Computed values

[DFT (r2SCAN)] 51R-SiC [R3m]: largest component of the Pockels tensor = 0.31 pm/V, maximum n³r = 5.27 pm/V, largest electro-optic n³r normalised to the permittivity along the field = 0.53 pm/V
[DFT (r2SCAN)] Al₃LaCaO₇ [No. 35]: largest component of the Pockels tensor = 0.49 pm/V, maximum n³r = 2.68 pm/V, largest electro-optic n³r normalised to the permittivity along the field = 0.23 pm/V
[DFT (r2SCAN)] ZnBa₂Ge₂OS₆ [No. 113]: largest component of the Pockels tensor = 0.89 pm/V, maximum n³r = 8.19 pm/V, largest electro-optic n³r normalised to the permittivity along the field = 0.96 pm/V
[DFT (r2SCAN)] Bi₂PdFeZr₂ [No. 122]: largest component of the Pockels tensor = 1.28 pm/V, maximum n³r = 120 pm/V, largest electro-optic n³r normalised to the permittivity along the field = 3.32 pm/V
[r2SCAN and r2SCAN+rVV10] AlGaMgTe₂Se₂ [No. 5]: largest component of the Pockels tensor = 4.08 pm/V, maximum n³r = 63.9 pm/V, largest electro-optic n³r normalised to the permittivity along the field = 7.35 pm/V
[r2SCAN and r2SCAN+rVV10] In₂ZnTe₄ [No. 111]: largest component of the Pockels tensor = 6.66 pm/V, maximum n³r = 174 pm/V, largest electro-optic n³r normalised to the permittivity along the field = 14.6 pm/V
[DFT (r2SCAN)] Zr2TiNi4Sb4 [I-42m]: largest component of the Pockels tensor = 0.90 pm/V, maximum n³r = 73.7 pm/V, largest electro-optic n³r normalised to the permittivity along the field = 3.17 pm/V
[DFT (r2SCAN)] half-Heusler ZnLiN: largest component of the Pockels tensor = 5.79 pm/V, maximum n³r = 94.6 pm/V, largest electro-optic n³r normalised to the permittivity along the field = 6.49 pm/V, index of refraction = 2.537
[DFT (r2SCAN)] P₂Se₂O₉ [No. 9]: largest component of the Pockels tensor = 14.1 pm/V, maximum n³r = 111 pm/V, largest electro-optic n³r normalised to the permittivity along the field = 3.35 pm/V
[r2SCAN and r2SCAN+rVV10] HfAg₂BaS₄ [No. 23]: largest component of the Pockels tensor = 4.94 pm/V, maximum n³r = 74.5 pm/V, largest electro-optic n³r normalised to the permittivity along the field = 5.94 pm/V
[DFT (r2SCAN)] defect chalcopyrite Ga₂ZnSe₄: largest component of the Pockels tensor = 3.85 pm/V, maximum n³r = 67.2 pm/V, largest electro-optic n³r normalised to the permittivity along the field = 6.89 pm/V
[r2SCAN and r2SCAN+rVV10] In₃AsP₂ [No. 9]: largest component of the Pockels tensor = 3.15 pm/V, maximum n³r = 107 pm/V, largest electro-optic n³r normalised to the permittivity along the field = 7.97 pm/V
[r2SCAN and r2SCAN+rVV10] BiPdLa [No. 216]: largest component of the Pockels tensor = 7.02 pm/V, maximum n³r = 577 pm/V, largest electro-optic n³r normalised to the permittivity along the field = 27.0 pm/V, index of refraction = 4.349
[DFT (r2SCAN)] InZn₃AgS₅ [No. 1]: largest component of the Pockels tensor = 2.61 pm/V, maximum n³r = 36.8 pm/V, largest electro-optic n³r normalised to the permittivity along the field = 4.03 pm/V
[DFT (r2SCAN)] TaTeO₅ [No. 1]: largest component of the Pockels tensor = 16.2 pm/V, maximum n³r = 218 pm/V, largest electro-optic n³r normalised to the permittivity along the field = 5.85 pm/V
[r2SCAN and r2SCAN+rVV10] HgRb₆Se₄ [No. 186]: largest component of the Pockels tensor = 2.36 pm/V, maximum n³r = 18.5 pm/V, largest electro-optic n³r normalised to the permittivity along the field = 2.36 pm/V